First-principles data

formula; space group; system; theory; remark; result; experimental value
C2ON2; Pbcn; -; r²SCAN; -; "rigidity modulus 261 GPa; modulus of elasticity 582 GPa"; -
Ta2NbMoCN3; P3m1; -; Meep, on r2SCAN; -; "WGP ER (λ = 365 nm) 44.3 dB; wire-grid transmittance T at λ = 365 nm 59 %"; -
BiLiTe2; I41/amd, no. 141; -; HSE; without spin-orbit coupling; theoretical E_gap 0.62 eV; -
CdSb2; P21/c, no. 14; -; strained cells' levels (r2SCAN, without spin-orbit coupling); -; valence-band deformation potential 2.6 eV; -
Mn4AgO8; Cm, no. 8; temperature: 300, mass of: Ag, mass: 45.0; Boltzmann equation in the hybrid HSE06, with Ag's mass set to 45; without scattering by spins, k-mesh untested; "average κL at 300 K (HSE06 BTE, one element's mass modified) 13.61 W/m·K; κL along the highest-κL direction with one element's mass modified (BTE, HSE06, 300 K) 28.99 W/m·K; lattice thermal conductivity along the least conductive direction at 300 K (BTE, HSE06, atomic mass of one element changed) 4.61 W/m·K; κph along the most conductive direction divided by κph along the least conductive at 300 K (Peierls–Boltzmann equation, HSE06, one element's mass artificially changed) 6.29; directionally averaged lattice thermal conductivity of the isotopically pure crystal at 300 K from the Boltzmann transport equation using HSE06, with an altered atomic mass for one element 13.67 W/m·K; κL along a at 300 K (HSE06 BTE, one element's mass changed) 5.09 W/m·K"; -
MgSiBO3F3; R3, no. 146; -; BSE on r2SCAN; -; X-ray linear dichroism (XLD) at the boron K edge 30.60 Mb; -
Zr6ZnCl12; R-3, no. 148; -; r²SCAN; -; "mass density 3.67 g/cm3; energy relative to the most stable decomposition products 96 meV/atom; cohesion energy 4.46 eV atom⁻¹"; -
Li3TaTe4; P-43m; -; HSE; -; theoretical E_gap 2.49 eV; -
VMg2O3; Immm, no. 71; -; r2SCAN+U; -; "largest atom-resolved magnetic moment 2.18 Bohr magnetons; magnetization 0.00 T; energy by which FM order is favored over the best competing order -173 meV per magnetic atom"; -
Zr7Sr2O16; P-1, no. 2; -; HSE; -; theoretical E_gap 5.26 eV; -
Zr3BiTe2; P-62m, no. 189; -; r2SCAN+rVV10; -; cell volume per atom 24.7 Å³ per atom; -
Al3Ta4Ti; I4/mcm, no. 140; -; r²SCAN; -; "largest atom-resolved magnetic moment 0.36 Bohr magnetons; magnetization 0.00 T; magnitude of the spin polarisation P at the Fermi energy 0.00 %; energy by which FM order is favored over the best competing order -16.4 meV per magnetic atom"; -
Be3Li3As2P; Cmcm, no. 63; -; HSE; -; theoretical E_gap 2.03 eV; -
Y3Gd4LaO8Te2F4; P4mm, no. 99; gap: HSE06, wavelength: 193, period: 100, width: 30, height: 150; r2SCAN with the gap of HSE06, with independent particles; -; "real part of the film's complex refractive index at 193 nm 2.18; extinction coefficient k of the film at 193 nm 1.16"; -
GaCoFe2; F-43m, no. 216; -; r²SCAN; -; "largest atom-resolved magnetic moment 2.79 Bohr magnetons; magnetization 1.60 T; magnitude of the spin polarisation P at the Fermi energy 51 %; energy by which FM order is favored over the best competing order 103 meV per magnetic atom"; GaCoFe2 (L2_1, Fm-3m): saturation moment per atom 1.27 μB
Cu2Li4O; P4/nmm, no. 129; -; r²SCAN; -; "mass density 3.78 g/cm3; energy relative to the most stable decomposition products 118 meV/atom; cohesion energy 3.17 eV atom⁻¹; density of states at the Fermi level 0.22 per eV per atom"; -
AlRuB (1 3 1) surface; Cmcm, no. 63; -; r²SCAN; -; surface energy per unit area 0.97 J/m2; -
TiCoB; P-62m; -; r²SCAN; -; "rigidity modulus 180 GPa; modulus of elasticity 435 GPa"; -
CsRbHgGe; Ama2; -; G0W0 from r2SCAN; -; "fast impact-ionisation onset E_onset (electrons, G0W0) 2.5 eV; onset energy of fast impact ionization for holes (G0W0) 1.4 eV; G_0W_0 lifetime τe at E − E_CBM = 15 eV 0.46 fs; theoretical G0W0 band gap used for the impact ionization rates 0.94 eV"; -
GaAuZn2Te4; I-42m, no. 121; -; r²SCAN; -; "mass density 6.44 g/cm3; energy relative to the most stable decomposition products 21 meV/atom; cohesion energy 2.70 eV atom⁻¹"; -
SnZnAg2TeS3; Cm, no. 8; -; r2SCAN+rVV10; -; ε(0) 10.9; -
AlGa2Lu; Cmcm, no. 63; -; r²SCAN; -; cell volume per atom 18.3 Å³ per atom; -
Li4ThTe4; P-3m1; -; r2SCAN+D4 with the gap of HSE06, with independent particles; -; "extinction coefficient k of the film at 248 nm 0.87; real part of the film's complex refractive index at 248 nm 2.97"; -
Zn3As2; C2/c; -; r²SCAN; -; magnetization M 0.00 μB/atom; -